a 2-atom Mn cluster on β-Si3N4(10-10) with 4.5 NH2 and 4.5 NH per nm², lowest form found, unreacted with the surface / rev-vdW-DF2 (remark: the same calculation in r2SCAN+rVV10 missed its lab check) / binding energy per atom against isolated adatoms (positive if bound) 0.42 eV / energy to detach one atom as an isolated adatom 0.84 eV / binding energy per atom against free atoms (positive if bound) 1.03 eV
a 2-atom Zn cluster on a free monolayer of MoS2, with one top S in 16 missing, lowest form found, unreacted with the surface / r2SCAN+rVV10 (remark: this method missed its lab check; each separated part has a vacancy of its own; the flat form isn't level) / binding energy per atom against isolated adatoms (positive if bound) -0.01 eV / energy to detach one atom as an isolated adatom -0.02 eV
magnesium cluster (n = 6) on a bare RuO2(110) substrate, putative global minimum, unreacted with the surface / r2SCAN+rVV10 (remark: this method missed its lab check; a larger cell may hold a lower, longer shape; rests on an intact structure that is metastable against reacting with the surface; the slab's magnetism may be an artefact) / binding energy per atom against isolated adatoms (positive if bound) -0.29 eV / energy to detach one atom as an isolated adatom -0.65 eV / energy per atom relative to the bulk metal -1.42 eV / binding energy per atom against free atoms (positive if bound) 3.24 eV / energy to split into adsorbed clusters of 4 and 2 atoms -1.38 eV / energy to split into adsorbed clusters of 3 and 3 atoms -1.09 eV
rhenium cluster (n = 4) on a bare GaAs(110) substrate, putative global minimum, unreacted with the surface / rev-vdW-DF2 (remark: the same calculation in r2SCAN+rVV10 missed its lab check; may include a change of the surface itself; an atom lies within the surface; rests on an intact structure that is metastable against reacting with the surface) / binding energy per atom against isolated adatoms (positive if bound) 1.57 eV / energy per atom relative to the bulk metal 2.52 eV / binding energy per atom against free atoms (positive if bound) 5.56 eV / energy to split into adsorbed clusters of 2 and 2 atoms 2.90 eV
4-atom Mg cluster on the Ti(0001) surface, putative global minimum, unreacted with the surface / RPBE (remark: the same calculation in r2SCAN+rVV10 missed its lab check; a larger cell may hold a lower, longer shape; the slab's magnetism may be an artefact) / binding energy per atom against isolated adatoms (positive if bound) -0.01 eV / energy to detach one atom as an isolated adatom -0.01 eV / energy per atom relative to the bulk metal -0.29 eV / binding energy per atom against free atoms (positive if bound) 1.62 eV / energy to split into adsorbed clusters of 2 and 2 atoms 0.05 eV
5-atom palladium cluster on the bare (110) surface of rutile TiO2, putative global minimum, unreacted with the surface / r2SCAN+rVV10 (remark: this method missed its lab check; depends on the slab's thickness) / binding energy per atom against isolated adatoms (positive if bound) 1.04 eV / energy to detach one atom as an isolated adatom 1.78 eV / binding energy per atom against free atoms (positive if bound) 3.04 eV / energy to split into adsorbed clusters of 3 and 2 atoms 2.46 eV
iridium cluster (n = 3) on a bare InP(110) substrate, lowest energy found, reactions with the surface allowed / rev-vdW-DF2 (remark: the same calculation in r2SCAN+rVV10 missed its lab check; an atom lies within the surface; it reacts with the surface, and a lower structure may well be missing) / binding energy per atom against isolated adatoms (positive if bound) 0.43 eV / energy per atom relative to the bulk metal 0.43 eV
rhenium cluster (n = 2) on a bare MgO(100) substrate, putative global minimum, unreacted with the surface / r2SCAN+rVV10 (remark: this method missed its lab check) / binding energy per atom against isolated adatoms (positive if bound) 1.68 eV / energy to detach one atom as an isolated adatom 3.37 eV / energy per atom relative to the bulk metal 5.13 eV / binding energy per atom against free atoms (positive if bound) 2.83 eV
2-atom Ru cluster on the clean TiSi2 (C54) (001) surface, lowest energy found, reactions with the surface allowed / RPBE (remark: the same calculation in r2SCAN+rVV10 missed its lab check; may include a change of the surface itself; it reacts with the surface, and a lower structure may well be missing; the thin slab distorts; the surface is metastable, as it has a lower form) / binding energy per atom against isolated adatoms (positive if bound) 0.17 eV
manganese cluster (n = 6) on a bare GaN(10-10) substrate, putative global minimum, unreacted with the surface / DFT-PBEsol (remark: the same calculation in r2SCAN+rVV10 missed its lab check; the intact adatom is only metastable; a larger cell may hold a lower, longer shape; the flat form isn't level) / binding energy per atom against isolated adatoms (positive if bound) 0.63 eV / energy to detach one atom as an isolated adatom 0.52 eV
3-atom Ni cluster on the Ir(111) surface, putative global minimum, unreacted with the surface / RPBE (remark: the same calculation in r2SCAN+rVV10 missed its lab check) / binding energy per atom against isolated adatoms (positive if bound) 0.18 eV / energy to detach one atom as an isolated adatom 0.41 eV / energy per atom relative to the bulk metal 0.44 eV / binding energy per atom against free atoms (positive if bound) 3.69 eV
Nb_5/β-Mo2N(001) (bare surface), putative global minimum, unreacted with the surface / RPBE (remark: the same calculation in r2SCAN+rVV10 missed its lab check) / binding energy per atom against isolated adatoms (positive if bound) 0.85 eV / energy to detach one atom as an isolated adatom 0.88 eV / energy per atom relative to the bulk metal 0.94 eV / binding energy per atom against free atoms (positive if bound) 5.45 eV
a 2-atom Bi cluster on bare TiC(100), lowest form found, unreacted with the surface / RPBE (remark: the same calculation in r2SCAN+rVV10 missed its lab check) / binding energy per atom against isolated adatoms (positive if bound) 0.52 eV / energy to detach one atom as an isolated adatom 1.03 eV / binding energy per atom against free atoms (positive if bound) 2.17 eV
a 2-atom Mg cluster on bare monoclinic HfO2(-111), lowest form found, unreacted with the surface / HSE06+D3(BJ)//r2SCAN+rVV10 (remark: the same calculation in r2SCAN+rVV10 missed its lab check; rests on an intact structure that is metastable against reacting with the surface) / binding energy per atom against isolated adatoms (positive if bound) 0.01 eV / energy to detach one atom as an isolated adatom 0.01 eV
Pd_3 on unpassivated Si(100) p(2×2) (buckled-dimer reconstruction), putative global minimum, unreacted with the surface / rev-vdW-DF2 (remark: the same calculation in r2SCAN+rVV10 missed its lab check; an atom lies within the surface; includes the cost of raising sunken adatoms to the surface; the intact adatom is only metastable; rests on an intact structure that is metastable against reacting with the surface; the flat form isn't level) / binding energy per atom against isolated adatoms (positive if bound) 0.13 eV / energy to detach one atom as an isolated adatom 0.33 eV
cluster of 3 tantalum atoms on an octahedrally coordinated (1T) SnS2 monolayer, lowest energy found, reactions with the surface allowed / DFT-PBEsol (remark: the same calculation in r2SCAN+rVV10 missed its lab check; it reacts with the surface, and a lower structure may well be missing) / binding energy per atom against isolated adatoms (positive if bound) 1.27 eV / energy per atom relative to the bulk metal -0.24 eV / binding energy per atom against free atoms (positive if bound) 9.18 eV
zinc cluster (n = 2) on a bare RuAl(110) substrate, putative global minimum, unreacted with the surface / DFT-PBEsol (remark: the same calculation in r2SCAN+rVV10 missed its lab check) / binding energy per atom against isolated adatoms (positive if bound) 0.11 eV / energy to detach one atom as an isolated adatom 0.22 eV / energy per atom relative to the bulk metal -0.47 eV / binding energy per atom against free atoms (positive if bound) 2.05 eV
a 3-atom Co cluster on α-cristobalite SiO2(101) with 4.9 NH2 per nm², lowest form found, unreacted with the surface / r2SCAN+rVV10 (remark: this method missed its lab check; may include a change of the surface itself; the surface is metastable, as it has a lower form; the flat form isn't level) / binding energy per atom against isolated adatoms (positive if bound) 0.61 eV / binding energy per atom against free atoms (positive if bound) 2.13 eV
Zn_4/h-BN monolayer, putative global minimum, unreacted with the surface / HSE06+D3(BJ)//r2SCAN+rVV10 (remark: the same calculation in r2SCAN+rVV10 missed its lab check) / binding energy per atom against isolated adatoms (positive if bound) 0.13 eV / binding energy per atom against free atoms (positive if bound) 0.36 eV / energy to split into adsorbed clusters of 2 and 2 atoms 0.34 eV
Nb_2 on unpassivated Ge(100) p(2×2) (buckled-dimer reconstruction), putative global minimum, unreacted with the surface / r2SCAN+rVV10 (remark: this method missed its lab check; may include a change of the surface itself; rests on an intact structure that is metastable against reacting with the surface) / binding energy per atom against isolated adatoms (positive if bound) -0.27 eV / energy to detach one atom as an isolated adatom -0.54 eV / energy per atom relative to the bulk metal 1.32 eV / binding energy per atom against free atoms (positive if bound) 5.44 eV
Sn_4 on TiN(111):O, with O in all sites of the next N layer, putative global minimum, unreacted with the surface / r2SCAN+rVV10 (remark: this method missed its lab check; an idealized termination) / binding energy per atom against isolated adatoms (positive if bound) -0.02 eV / energy to detach one atom as an isolated adatom 0.74 eV / binding energy per atom against free atoms (positive if bound) 2.96 eV / energy to split into adsorbed clusters of 2 and 2 atoms 1.44 eV
cluster of 5 Ti atoms on a MoTe2 monolayer, putative global minimum, unreacted with the surface / rev-vdW-DF2 (remark: the same calculation in r2SCAN+rVV10 missed its lab check) / binding energy per atom against isolated adatoms (positive if bound) 1.47 eV / energy per atom relative to the bulk metal 1.90 eV / binding energy per atom against free atoms (positive if bound) 3.49 eV / energy to split into adsorbed clusters of 3 and 2 atoms 2.66 eV
2-atom Ti cluster on the Rh(111) surface, putative global minimum, unreacted with the surface / r2SCAN+rVV10 (remark: this method missed its lab check; rests on an intact structure that is metastable against reacting with the surface; the slab's magnetism may be an artefact) / binding energy per atom against isolated adatoms (positive if bound) -0.14 eV / energy to detach one atom as an isolated adatom -0.28 eV / energy per atom relative to the bulk metal -1.18 eV / binding energy per atom against free atoms (positive if bound) 6.06 eV
zinc cluster (n = 5) on a bare NiAl(110) substrate, putative global minimum, unreacted with the surface / RPBE (remark: the same calculation in r2SCAN+rVV10 missed its lab check; the flat form isn't level) / binding energy per atom against isolated adatoms (positive if bound) 0.14 eV / energy per atom relative to the bulk metal -0.06 eV / binding energy per atom against free atoms (positive if bound) 0.80 eV / energy to split into adsorbed clusters of 3 and 2 atoms 0.40 eV